{"formula": "reaction GeFCl(g) + e⁻ → GeF⁺(g) + Cl⁻(g) + e⁻", "xc": "PBE0-D3(BJ)//ωB97X-D3(BJ)", "remark": "not checked against measurements", "thermodynamic threshold (T = 0 K) [eV]": 8.27}
{"formula": "the gas-phase dissociative ionization e⁻ + CFClBrI → CClBrI + F⁺ + 2 e⁻", "xc": "r²SCAN-D4//ωB97X-D3(BJ)", "thermodynamic threshold (T = 0 K) [eV]": 21.79}
{"formula": "gas-phase reaction e + SnF3Br → SnF3 + Br⁺ + 2e", "xc": "ωB97M-V//ωB97X-D3(BJ)", "remark": "not checked against measurements", "thermodynamic threshold (T = 0 K) [eV]": 14.67}
{"formula": "electron-impact cracking of Mn(CO)3 gas to Mn(CO)2⁺ + CO + 2e⁻", "xc": "B2GP-PLYP-D3(BJ)//ωB97X-D3(BJ)", "remark": "not checked against measurements; spin-contaminated", "thermodynamic threshold (T = 0 K) [eV]": 7.21}
{"formula": "process e⁻ + Ti(NH2)2 → Ti(NH2)⁻ + NH2 (DEA, gas phase)", "xc": "B2GP-PLYP-D3(BJ)//ωB97X-D3(BJ)", "remark": "not checked against measurements", "thermodynamic threshold (T = 0 K) [eV]": 3.39}
{"formula": "gas-phase dissociative ionization e⁻ + MoCpH → MoCp⁺ + H + 2 e⁻", "xc": "ωB97M-V//ωB97X-D3(BJ)", "remark": "not checked against measurements; a ground state's spin is unsure", "thermodynamic threshold (T = 0 K) [eV]": 8.86}
{"formula": "gas-phase dissociative ionization e⁻ + InHMeCl → InHCl + CH3⁺ + 2 e⁻", "xc": "CCSD(T)//ωB97X-D3(BJ)", "remark": "not checked against measurements", "thermodynamic threshold (T = 0 K) [eV]": 12.51}
{"formula": "F-loss channel forming SF2⁻ in DEA to gaseous SF3", "xc": "r²SCAN-D4//ωB97X-D3(BJ)", "remark": "not checked against measurements", "thermodynamic threshold (T = 0 K) [eV]": 1.17}
{"formula": "the gas-phase dissociative ionization e⁻ + ZnMe(CH2Ph) → Zn(CH2Ph) + CH3⁺ + 2 e⁻", "xc": "r²SCAN-D4//ωB97X-D3(BJ)", "remark": "not checked against measurements", "thermodynamic threshold (T = 0 K) [eV]": 12.96}
{"formula": "gas-phase dissociative electron attachment e⁻ + SiMe(OEt)2 → Si(OEt)2⁻ + CH3", "xc": "PBE0-D3(BJ)//ωB97X-D3(BJ)", "remark": "not checked against measurements", "thermodynamic threshold (T = 0 K) [eV]": 1.92}
{"formula": "F⁻/InF3(py) DEA channel (gas phase, InF2(py) as the neutral fragment)", "case": "py: pyridine", "xc": "B2GP-PLYP-D3(BJ)//ωB97X-D3(BJ)", "remark": "not checked against measurements", "thermodynamic threshold (T = 0 K) [eV]": 1.45}
{"formula": "gas-phase ion-pair formation e⁻ + SbH2(OEt) → SbH(OEt)⁺ + H⁻ + e⁻", "xc": "PBE0-D3(BJ)//ωB97X-D3(BJ)", "remark": "not checked against measurements", "thermodynamic threshold (T = 0 K) [eV]": 9.70}
{"formula": "loss of neutral HfCl3 on electron ionization of gaseous HfCl3(OSiH3) to leave a rearranged SiH3O⁺ cation and 2 free electrons", "xc": "PBE0-D3(BJ)//ωB97X-D3(BJ)", "remark": "not checked against measurements", "thermodynamic threshold (T = 0 K) [eV]": 12.21}
{"formula": "gas-phase dissociative ionization e⁻ + ZnH(OiPr) → Zn(OiPr) + H⁺ + 2 e⁻", "xc": "PBE0-D3(BJ)//ωB97X-D3(BJ)", "remark": "not checked against measurements", "thermodynamic threshold (T = 0 K) [eV]": 16.92}
{"formula": "the gas-phase dissociative electron attachment e⁻ + InH(OMe)2 → In(OMe)2⁻ + H", "xc": "ωB97M-V//ωB97X-D3(BJ)", "remark": "not checked against measurements", "thermodynamic threshold (T = 0 K) [eV]": 0.34}
{"formula": "gas-phase reaction e + TaF3Cl2 → TaF3Cl + Cl⁺ + 2e", "xc": "ωB97M-V//ωB97X-D3(BJ)", "remark": "not checked against measurements", "thermodynamic threshold (T = 0 K) [eV]": 17.10}
{"formula": "gas-phase DEA reaction SbOBr2 + e⁻ → SbBr2 + O⁻", "xc": "PBE0-D3(BJ)//ωB97X-D3(BJ)", "remark": "not checked against measurements", "thermodynamic threshold (T = 0 K) [eV]": 1.53}
{"formula": "gas-phase dissociative electron attachment e⁻ + SiCl2(NMe3) → SiCl(NMe3) + Cl⁻", "xc": "r²SCAN-D4//ωB97X-D3(BJ)", "remark": "not checked against measurements", "thermodynamic threshold (T = 0 K) [eV]": 0.80}
{"formula": "gas-phase ion-pair formation e⁻ + In(C5Me5)Me2 → In(C5Me5)Me⁺ + CH3⁻ + e⁻", "xc": "B2GP-PLYP-D3(BJ)//ωB97X-D3(BJ)", "remark": "not checked against measurements", "thermodynamic threshold (T = 0 K) [eV]": 7.81}
{"formula": "gas-phase dissociative ionization e⁻ + PH2(NHMe) → PH2⁺ + NHMe + 2 e⁻", "xc": "r²SCAN-D4//ωB97X-D3(BJ)", "remark": "not checked against measurements", "thermodynamic threshold (T = 0 K) [eV]": 12.91}
{"formula": "the gas-phase dissociative electron attachment e⁻ + InMeCl → InCl + CH3⁻", "xc": "B2GP-PLYP-D3(BJ)//ωB97X-D3(BJ)", "remark": "not checked against measurements", "thermodynamic threshold (T = 0 K) [eV]": 0.53}
{"formula": "electron-impact ion-pair formation from gas-phase ScCl3(AsH3) producing ScCl3⁻ and AsH3⁺", "xc": "r²SCAN-D4//ωB97X-D3(BJ)", "remark": "not checked against measurements", "thermodynamic threshold (T = 0 K) [eV]": 8.66}
{"formula": "the gas-phase dissociative ionization e⁻ + SiHFClI → SiFClI + H⁺ + 2 e⁻", "xc": "r²SCAN-D4//ωB97X-D3(BJ)", "remark": "not checked against measurements", "thermodynamic threshold (T = 0 K) [eV]": 17.25}
{"formula": "gas-phase dissociative electron attachment e⁻ + Te(tBu) → Te⁻ + tBu", "xc": "ωB97M-V//ωB97X-D3(BJ)", "remark": "not checked against measurements", "thermodynamic threshold (T = 0 K) [eV]": 0.08}